At the r2SCAN meta-GGA level, orthorhombic Sc2Ru3Al [Cmmm, #65] shows a mean Bader charge (Sc) of 1.48 e, a mean Bader charge (Ru) of -1.54 e and a mean Bader charge (Al) of 1.66 e.
According to r2SCAN meta-GGA, monoclinic RbCrUO6(NO3) [P21/c, #14] has a mean Bader charge (Rb) of 0.93 e, a mean Bader charge (Cr) of 2.21 e, a mean Bader charge (U) of 3.08 e, a mean Bader charge (N) of 0.90 e and a mean Bader charge (O) of -0.79 e.
At the r2SCAN+U level, rhombohedral NaV3(SO4)2(OH)6 [R-3m, #166] shows a mean Bader charge (Na) of 0.93 e, a mean Bader charge (V) of 2.03 e, a mean Bader charge (H) of 0.62 e, a mean Bader charge (S) of 4.10 e and a mean Bader charge (O) of -1.35 e.
According to r2SCAN meta-GGA, Sc2AuZn3 [Fmmm] has a mean Bader charge (Sc) of 1.58 e, a mean Bader charge (Au) of -1.60 e and a mean Bader charge (Zn) of -0.52 e.
According to r2SCAN+rVV10, trigonal Nb5Te8 [P312, #149] has a mean Bader charge (Nb) of 1.13 e and a mean Bader charge (Te) of -0.70 e.
According to r2SCAN+U, trigonal CaAcPuO6 [P-31c, #163] has a mean Bader charge (Ca) of 1.59 e, a mean Bader charge (Ac) of 2.40 e, a mean Bader charge (Pu) of 2.75 e and a mean Bader charge (O) of -1.12 e.
According to r2SCAN meta-GGA, orthorhombic HfNbAs [Pnma, #62] has a mean Bader charge (Hf) of 1.29 e, a mean Bader charge (Nb) of 0.36 e and a mean Bader charge (As) of -1.65 e.
According to r2SCAN+rVV10, monoclinic Cs2RbPaS4 [P2/m, #10] has a mean Bader charge (Cs) of 0.80 e, a mean Bader charge (Rb) of 0.79 e, a mean Bader charge (Pa) of 2.35 e and a mean Bader charge (S) of -1.18 e.
At the r2SCAN meta-GGA level, tetragonal Pd2VAl [P4/mmm, #123] shows a mean Bader charge (Pd) of -1.43 e, a mean Bader charge (V) of 0.94 e and a mean Bader charge (Al) of 1.91 e.
According to r2SCAN meta-GGA, Er3ONS2 [C2/m] has a mean Bader charge (Er) of 2.01 e, a mean Bader charge (O) of -1.41 e, a mean Bader charge (N) of -1.81 e and a mean Bader charge (S) of -1.40 e.
At the r2SCAN meta-GGA level, Mg14ZrV [Amm2] shows a mean Bader charge (Mg) of 0.55 e, a mean Bader charge (Zr) of -4.17 e and a mean Bader charge (V) of -3.08 e.
At the r2SCAN meta-GGA level, hexagonal SmCuSi [P63/mmc, #194] shows a mean Bader charge (Sm) of 1.59 e, a mean Bader charge (Cu) of -0.57 e and a mean Bader charge (Si) of -1.03 e.